We ran r2SCAN+D3(BJ) on TeS<sub>2</sub> [C2] (+2.4% biaxial strain parallel to (100)) (remark: doubtful: two programs disagree under rev-vdW-DF2) and found that its a-axis length is 7.627 Å and its b lattice parameter is 4.285 Å.
We ran GFN1-xTB (tight binding) on ordered Si<sub>0.5</sub>Ge<sub>0.125</sub>Sn<sub>0.375</sub> [Pmm2] (+1.6% biaxial strain parallel to (010)) and found that its strain energy is 5.365 meV per atom and its avg. in-plane stress (+ = tension) is 1.983 GPa.
When FeTaO<sub>4</sub> [F222] is calculated with SOGGA11-X, the maximum local spin moment is 4.263 Bohr magnetons. In the lab, FeTaO4 (P42/mnm) shows an ordered moment of 2.96 μB (for Fe, 77 K).
We ran hybrid DFT (HSE06) on TiCu<sub>2</sub>Si [F-43m] and found that its density of electronic states g(E) within roughly 0.2 eV on either side of the Fermi level is 0.455 states/eV per atom and its Fermi velocity averaged over the Fermi surface is 4.313 10⁵ m/s.
When Ga<sub>2</sub>Al<sub>2</sub>N<sub>3</sub>P [Cmm2] is calculated with MS-PBEl, the calculated min. direct gap is 0.286 eV.
We ran PET-OMat-S (machine-learned potential) on NbPtSi2 [P4/nmm] (on the lattice of NbNiSi2) and found that its lowest Γ-point phonon frequency excluding acoustic modes (imaginary reported as negative) is -43.02 1/cm.
We ran r2SCAN+SOC on LaAlTe<sub>2</sub> [Pm] (uniaxially strained by -3.6% along [001]) and found that its strain energy is 12.13 meV per atom and its σ<sub>uniaxial</sub> (tensile > 0) is -3.706 GPa.
We ran DFT-LDA on NbGa [Cmcm] and found that its calculated bandgap is 0.0 eV.